## Sr2Zn4Ga3Sn (space group P-4m2), -2.4% biaxial strain in the (110) plane
r2SCAN results
volume: 20.6 Å^3/atom

## C20H28F2O4 (space group P21/c)
PBEsol+D3(BJ) results
remark: doubtful: it includes the strain energy of another functional's geometry
E_form: -0.32 eV atom⁻¹

## Hg7S3Te4 (space group #160)
SevenNet-0 (machine-learned potential) results
remark: without LO-TO splitting
top zone-centre optical mode: 243 cm⁻¹

## Ba3ZrTi2O9 (space group #38), ε_biax = +1% in the (001) plane
PBEsol results
strain energy per atom: 2.558 meV atom⁻¹
direction-averaged in-plane stress σip (positive for tension): 3.349 GPa

## Ti4ZnRh (space group #129), at a pressure of 8 GPa
PBEsol results
mean density of states in a window of roughly ±0.4 eV centred on EF: 0.697 states/eV per atom

## Sn4Cd4SeSTe6 (space group #2), in the Sn4Ge4SeSTe6 lattice
PBEsol results
mean density of states in a window of roughly ±0.4 eV centred on EF: 0.201 states/eV per atom

## LiNbRhIn (space group #216)
r2SCAN results
c44: 91.07 GPa
Poisson's ratio (Voigt–Reuss–Hill average): 0.297
polycrystalline longitudinal sound velocity: 5.377 km s⁻¹
transverse elastic wave velocity in the polycrystal: 2.887 km s⁻¹
elastic-constant Debye temperature TD: 383.2 K

## H3Se2 (space group #1)
rev-vdW-DF2 results
calculated band-gap energy: 2.19 eV

## MgVF6 (space group #8)
MACE-MPA-0 (machine-learned potential) results
volume: 14.9 Å^3/atom

## SnMg5Se4Te2 (space group #156)
PBEsol+D3 results
mh* (harmonic average over directions): 1.759 m₀

## NiB4 (space group #166), ε_biax = -1.6% in the (0001) plane
OFR2 results
mean density of states in a window of roughly ±0.2 eV centred on EF: 0.164 states/eV per atom
strain energy per atom: 4.963 meV atom⁻¹
direction-averaged in-plane stress σip (positive for tension): -6.803 GPa

## Se2Te (space group #5)
r2SCAN+D3(BJ) results
density ρ: 5.471 g/cm³
⟨dNN⟩: 2.483 Å
a-axis lattice constant: 7.635 Å
length of lattice vector b: 4.260 Å
unit-cell parameter c: 5.331 Å
β (conventional cell): 91.16 °